{"compound": "phosphorus at the coincidence interface of copper (111) with silicon-terminated 3C-SiC(111)", "system": "substituting on the most compressed Cu site, one solute atom per 0.72 nm², matched at 13:9 surface cells, rotated by 13.9°, SiC strained by -1.4% and -1.4%", "method": "r2SCAN meta-GGA", "remark": "not checked against measurements; an idealized interface, with no sites tried inside the SiC", "dopant or impurity segregation energy, bulk Cu substitutional site as zero (negative if trapped) [eV]": -0.08}
{"compound": "adsorbate-free β-Si3N4(0001)", "system": "reaction Hf(NEtMe)4 → Hf(NEtMe)3* + NEtMe* (dissociative adsorption), 1.50 nm² cell", "method": "transition-state theory on HSE06-D3(BJ)//r²SCAN+rVV10", "remark": "r2SCAN+rVV10 missed its lab check on barriers", "log10 of the rate constant in s⁻¹ from the adsorbed state at 100 °C": -1.7, "log10 of the rate constant in s⁻¹ from the adsorbed state at 200 °C": 1.4, "log10 of the rate constant in s⁻¹ from the adsorbed state at 300 °C": 3.4, "log10 of the rate constant in s⁻¹ from the adsorbed state at 400 °C": 4.8}
{"compound": "β-Ga2O3", "system": "arsenic-on-oxygen substitution, threefold (two tetrahedral Ga neighbors) O site, charge -1, As relaxed off the site, no free-carrier scattering, 1e20 defects/cm³, axes b < c < a", "method": "r²SCAN + T-matrix and Boltzmann transport", "remark": "this method missed its lab check on dopants that give free carriers; the defect's scattering is probably a little low", "κL along a at 300 K [W/m·K]": 11.1, "κph (∥ b, T = 300 K) [W/m·K]": 16.2, "lattice thermal conductivity perpendicular to the ab plane at 300 K [W/m·K]": 14.0}
{"compound": "cubic Pt", "space_group": "Fm-3m", "system": "P_Pt at the ISF on the (111) plane", "method": "r2SCAN meta-GGA", "remark": "not checked against measurements; a lower structure may be missing; may be too low, as whole planes slid", "segregation energy at the site closest to the fault plane (negative = bound) [eV]": -1.045}
{"compound": "low-density amorphous InGaZnO4 (5.24 g/cm³)", "system": "Ga atom (neighbours O at 1.84, 1.85 and 1.85 Å; nearest metal Ga at 2.77 Å; 1.82 Å from the defect) at an O vacancy (charge +1; the missing O was bonded to 2 Ga and 1 Zn; nearest metals Ga at 1.6 Å, Ga at 1.8 Å, Zn at 2.0 Å, Zn at 3.1 Å and Ga at 3.7 Å)", "method": "r2SCAN meta-GGA", "remark": "a learned potential made the glass; this form is never the stable one in HSE06", "integrated s spin density within the atom's PAW sphere [electrons]": 0.032, "on-site p spin magnetisation within the PAW radius [electrons]": 0.065, "d spin density integrated over the atom's PAW sphere [electrons]": 0.019}
{"compound": "SiFI3* → SiFI2* + I* on Ni/Si-terminated NiSi(111)", "method": "rev-vdW-DF2", "remark": "this method missed its lab check", "transition-state energy relative to the adsorbed reactant [eV]": 0.12, "apparent activation energy relative to the gas-phase reactant [eV]": -0.61}
{"compound": "H loss from cyclic C(CHC)CCHCHCH* to cyclic C(CHC)CCCHCH* and adsorbed H on Al-terminated RuAl(100)", "method": "optB88-vdW//rev-vdW-DF2", "remark": "not checked against measurements", "reaction energy with each species adsorbed separately [eV]": 0.32}
{"compound": "amorphous In-Ga-Zn-O (In:Ga:Zn = 10:1:1)", "system": "20 non-hydroxyl O atoms (those within 4 Å of the defect) at an O vacancy holding two H (charge +2; as one H on metal and a hydroxyl; the missing O was bonded to 3 In and 1 Zn; nearest metals In at 1.9 Å, In at 2.3 Å, Zn at 2.6 Å, In at 2.8 Å and In at 3.4 Å)", "method": "r2SCAN meta-GGA", "remark": "not checked against measurements; a learned potential made the glass; without the cell's charged background, about 0.2 eV higher per unit of positive charge", "average initial-state O 1s core-level binding energy shift relative to the same atoms in the defect-free structure [eV]": 0.11}
{"compound": "Si2Cl6/fluorinated α-Al2O3(0001) (15.3 bridging F nm⁻²)", "system": "coverage 0.73 per nm², intact", "method": "rev-vdW-DF2//r²SCAN+rVV10", "remark": "not checked against measurements", "adsorption energy (negative if bound) [eV]": -0.35}
{"compound": "Hf adatom on the Hf/Si-terminated (001) surface of C49 HfSi2", "system": "ideal cut", "method": "r2SCAN meta-GGA", "remark": "not checked against measurements; its lowest form is Hf on Si's site plus Si adatom; a lower path may exist; uses lower magnetic states in which it wasn't relaxed; this ideal face wouldn't be stable in equilibrium", "Vineyard pre-exponential factor of the jump rate along [100] [THz]": 4.3, "abs(ν‡), imaginary mode at the transition state, along [100] [THz]": 2.0}
{"compound": "Σ13 (31-40)[0001] symmetric tilt grain boundary in hcp Re", "method": "RPBE", "remark": "not checked against measurements; the cut leaves faces that lie above the crystal's plain ones", "work of separation, W_sep [J/m²]": 4.86}
{"compound": "α-quartz SiO2", "space_group": "P3221", "system": "Re on Si's site, net spin 4 μB at charge -1 and 3 μB at charge -2, in a metastable form at charge -2", "method": "r2SCAN meta-GGA", "remark": "the spin is unsure; this method missed its lab check", "(-1/-2) thermodynamic transition level above the valence band edge [eV]": 6.29, "(-1/-2) thermodynamic transition level below the conduction band edge [eV]": 0.31}
{"compound": "amorphous In-Ga-Zn oxide (In:Ga:Zn = 3:1:1)", "system": "Zn atom (bonded to 4 O at 1.92 to 2.21 Å), defect-free, quenched sample 2", "method": "HSE06 on r²SCAN geometries", "remark": "such values missed their lab check; a learned potential made the glass", "⁶⁷Zn quadrupole coupling C_Q (eQV_zz/h) [MHz]": 25.1}
{"compound": "hexagonal SrPt3Al2", "space_group": "P6/mmm", "method": "r²SCAN with spin–orbit coupling", "remark": "not checked against measurements; the lattice has imaginary phonons at 295 K in one or more functionals", "spin-summed Fermi surface area [Å⁻²]": 17.0, "average carrier speed at the Fermi level [×10⁵ m/s]": 9.92, "DOS at EF [states/(eV atom)]": 0.224}
{"compound": "cubic ZrN", "space_group": "Fm-3m", "system": "freestanding (100) thin film (t = 0.92 nm), 4 atomic layers", "method": "RPBE on rescaled r²SCAN geometries", "DOS at EF [states/(eV atom)]": 0.435}
{"compound": "gaseous CuMe", "system": "name: methylcopper", "method": "binary-encounter-Bethe (BEB) theory on Hartree-Fock orbitals with an ωB97M-V threshold", "remark": "not checked against measurements; Hartree-Fock's electronic state may differ from DFT's", "electron-impact total ionization cross section (TICS) at 10 eV [Å²]": 0.188, "electron-impact total ionization cross section (TICS) at 12 eV [Å²]": 0.484, "electron-impact total ionization cross section (TICS) at 15 eV [Å²]": 1.08, "electron-impact total ionization cross section (TICS) at 20 eV [Å²]": 2.23, "electron-impact total ionization cross section (TICS) at 30 eV [Å²]": 3.84, "electron-impact total ionization cross section (TICS) at 50 eV [Å²]": 5.38}